oxidative addition reaction IrCl₃ + CH₃OH → IrH(CH₃O)Cl₃ in the gas phase / transition-state theory with Eckart tunneling on ωB97M-V//ωB97X-D3(BJ) (remark: this method missed its lab check on rates; may be far slower at low pressure; the pair may be trapped as a complex; strong spin-orbit coupling is left out) / log10 of the ratio of reaction rate to collision rate at 100 °C in the high-pressure limit -13.2 / log10 of the ratio of reaction rate to collision rate at 200 °C in the high-pressure limit -11.6 / log10 of the ratio of reaction rate to collision rate at 300 °C in the high-pressure limit -10.5 / log10 of the ratio of reaction rate to collision rate at 400 °C in the high-pressure limit -9.7
amorphous In-Ga-Zn oxide (In:Ga:Zn = 2:1:2), Ga atom (bonded to 5 O at 1.88 to 2.06 Å), defect-free, quenched sample 7 / r2SCAN (remark: such values missed their lab check; a learned potential made the glass) / nuclear quadrupole coupling constant C_Q of ⁷¹Ga -16.8 MHz / electric-field-gradient (EFG) asymmetry η 0.28
*(CH₃)₃CNH₂ → *CH₃C(CH₂)(CH₃)NH₂ + *H on CH₂CHCHCH₂*-precovered Mo(110), 1.8 CH₂CHCHCH₂* nm⁻², slab cell with a surface area of 1.12 nm² / optB88-vdW//rev-vdW-DF2 (remark: the same calculation in rev-vdW-DF2 missed its lab check on clean surfaces' barriers; the layer has a lower arrangement that the search missed; any barrier to entering the layer is left out) / transition-state energy relative to the gas-phase reactant -0.54 eV
argutite (GeO₂), point defect Cuᵢ / r2SCAN with HSE06 band edges (remark: a lower state may be missing; less sure for a partly filled d or f shell; the host's gap may be too narrow) / transition level ε(+1/+2) measured from the VBM 2.45 eV / transition level ε(+1/+2) measured down from the CBM 1.30 eV